{"compound": "tetragonal GaSb₂O₄Br", "space_group": "P4/mmm", "method": "HSE06", "enthalpy of formation [eV per atom]": -1.25}
{"compound": "hexagonal PdAl₂", "space_group": "P6̄2m", "method": "LDA", "enthalpy of formation [eV per atom]": -0.62}
{"compound": "LiCa4P3N6", "space_group": "Im-3m", "method": "HSE06", "enthalpy of formation [eV per atom]": -0.38}
{"compound": "monoclinic ordered Ga₂Se₁.₅Te₁.₅", "space_group": "Cm", "method": "rVV10", "remark": "doubtful: it relaxed to a cell whose proportions differ from the given one's by over 8%", "enthalpy of formation [eV per atom]": -0.28}
{"compound": "tetragonal Mo₃Al₂", "space_group": "P4/mbm", "method": "PET-MAD-S 1.6 (machine-learned potential)", "enthalpy of formation [eV per atom]": 0.01}
{"compound": "ZnCd3SeTe3", "space_group": "Pmm2", "method": "PBEsol", "enthalpy of formation [eV per atom]": -0.42}
{"compound": "trigonal Al₄B₂As₃Sb₃", "space_group": "P3m1", "method": "r²SCAN", "enthalpy of formation [eV per atom]": 0.08}
{"compound": "monoclinic Al₄GaNPAs₃", "space_group": "Cm", "method": "PBEsol", "enthalpy of formation [eV per atom]": -0.45}
{"compound": "cubic SrSc₂O₄", "space_group": "Fd3̄m", "method": "r²SCAN+D3(BJ)", "enthalpy of formation [eV per atom]": -3.64}
{"compound": "cubic Laves phase SrPt₂", "method": "optPBE-vdW", "enthalpy of formation [eV per atom]": -0.92}
{"compound": "rhombohedral CdGa₄P₄Se", "space_group": "R3m", "method": "mBEEF", "remark": "doubtful: it includes the strain energy of another functional's geometry", "enthalpy of formation [eV per atom]": -0.46}
{"compound": "rhombohedral Mg₅C", "space_group": "R3̄m", "method": "r²SCAN+D3(BJ)", "enthalpy of formation [eV per atom]": 0.25}
{"compound": "triclinic ZnPbSn₂P₃Sb", "space_group": "P1", "method": "HSE06", "enthalpy of formation [eV per atom]": 0.00}
{"compound": "monoclinic K₂Li₂HfSe₄", "space_group": "C2/m", "method": "r²SCAN", "enthalpy of formation [eV per atom]": -1.53}
{"compound": "tetragonal AgInGeO₄", "space_group": "I4̄", "method": "PBEsol", "enthalpy of formation [eV per atom]": -1.22}
{"compound": "monoclinic LaYO₄", "space_group": "Cm", "method": "vdW-DF-cx", "remark": "doubtful: it includes the strain energy of another functional's geometry", "enthalpy of formation [eV per atom]": -3.15}